Computed values

formula  space group  system  theory  remark  result
monoclinic PdCu2  C2/m  -  PBEsol  -  DOS near E_F (about ±0.2 eV) 0.352 states/eV per atom
tetragonal TaMoCo6  P4/mmm  -  HSE12s+SOC  -  DOS near E_F (about ±0.2 eV) 0.328 states/eV per atom
tetragonal MnFeIr2  I-4m2  -  HSE06  -  DOS near E_F (about ±0.2 eV) 0.466 states/eV per atom; spin polarization P close to the Fermi level -10.59 %; maximum site-projected spin moment 3.975 μB
tetragonal BaMg4Sn2Si  P4/mmm  -  SCAN+rVV10  -  DOS near E_F (about ±0.2 eV) 0.178 states/eV per atom
trigonal Ca2Au2AsSb  P3m1  -  PBEsol+D3  -  DOS near E_F (about ±0.2 eV) 0.055 states/eV per atom
tetragonal HfTiMnPd  P4mm  -  r2SCAN  -  DOS near E_F (about ±0.2 eV) 0.611 states/eV per atom; avg. Fermi velocity v_F 4.285 10⁵ m/s
tetragonal CSi2  I-4m2  -  LDA  -  DOS near E_F (about ±0.2 eV) 0.212 states/eV per atom
tetragonal RhSn2  I4/mcm  +3% biaxial strain in the (110) plane  PBEsol  -  DOS near E_F (about ±0.2 eV) 0.429 states/eV per atom; elastic strain energy 21.40 meV per atom; mean in-plane normal stress in the tension-positive convention 5.631 GPa
cubic BaAl2  Fd-3m  -  WC  -  DOS near E_F (about ±0.2 eV) 0.585 states/eV per atom
B2 CoGa  Pm-3m  +4.5% shear strain between [001] and [110]  HSE06  -  DOS near E_F (about ±0.2 eV) 0.276 states/eV per atom; avg. Fermi velocity v_F 4.117 10⁵ m/s; elastic strain energy 8.560 meV per atom; shear component of the stress tensor 5.417 GPa
orthorhombic WNbC2  Pmm2  on the lattice of WMoC2  PBEsol  -  DOS near E_F (about ±0.2 eV) 0.574 states/eV per atom; avg. Fermi velocity v_F 3.983 10⁵ m/s
alpha-ThSi2-type lanthanum digermanide  -  +0.5% uniaxial strain along [001]  MS2  -  DOS near E_F (about ±0.2 eV) 0.363 states/eV per atom
MoP4  C2/c  -  optB88-vdW  -  DOS near E_F (about ±0.2 eV) 0.097 states/eV per atom
tetragonal ZrZnSn2  P4/mmm  -  LDA  -  DOS near E_F (about ±0.2 eV) 0.564 states/eV per atom; avg. Fermi velocity v_F 6.606 10⁵ m/s
tetragonal ScLa2Y  P4/mmm  -  r2SCAN  -  DOS near E_F (about ±0.2 eV) 1.200 states/eV per atom; avg. Fermi velocity v_F 3.436 10⁵ m/s
LaScS2  P4/mmm  on the lattice of LaYS2  PBEsol  -  DOS near E_F (about ±0.2 eV) 0.689 states/eV per atom; avg. Fermi velocity v_F 5.306 10⁵ m/s; Drude plasma energy ħω_p averaged over directions 5.368 eV; ħω_p,ab 5.362 eV; intraband plasma frequency ω_p (E ∥ c) 5.381 eV; (ρλ)_avg over directions 10.76 10⁻¹⁶ Ω m²
SrAg2SnGe  Imm2  -  PBEsol  -  DOS near E_F (about ±0.2 eV) 0.274 states/eV per atom; G_VRH 32.35 GPa; Hill-averaged Young's modulus 83.38 GPa; polycrystalline Poisson's ratio ν (Hill average) 0.289; longitudinal wave velocity of the polycrystalline aggregate 3.867 km s⁻¹; transverse sound velocity v_t of the polycrystalline aggregate 2.108 km s⁻¹
Hf2SnN MAX phase  -  -  LDA (VWN)  -  DOS near E_F (about ±0.2 eV) 0.390 states/eV per atom
hexagonal Zr2S  P6_3/mmc  +1.5% uniaxial strain along [0001]  HSEsol  -  DOS near E_F (about ±0.2 eV) 0.334 states/eV per atom; elastic strain energy 3.302 meV per atom; uniaxial stress σ (positive in tension) 3.608 GPa
orthorhombic TiPdIn  Cmcm  -  r2SCAN  doubtful: two programs disagree under PBEsol  DOS near E_F (about ±0.2 eV) 0.499 states/eV per atom; maximum site-projected spin moment 0.593 μB
tetragonal Nb2Ni  I4/mcm  +2.4% biaxial strain in the (100) plane, other dimensions held  PBEsol  -  DOS near E_F (about ±0.2 eV) 1.222 states/eV per atom; elastic strain energy 23.85 meV per atom; mean in-plane normal stress in the tension-positive convention 9.873 GPa
rhombohedral PdPtF6  R-3  -0.5% uniaxial strain along [0001]  OFR2  -  DOS near E_F (about ±0.2 eV) 1.078 states/eV per atom
hexagonal V2RhC  P6_3/mmc  -  AM05  -  DOS near E_F (about ±0.2 eV) 0.788 states/eV per atom
tetragonal iridium oxide  P4_2/mnm  +3.38% shear strain between [100] and [001]  r2SCAN+D3(BJ)-ATM  -  DOS near E_F (about ±0.2 eV) 0.478 states/eV per atom; elastic strain energy 4.392 meV per atom; shear component of the stress tensor 3.938 GPa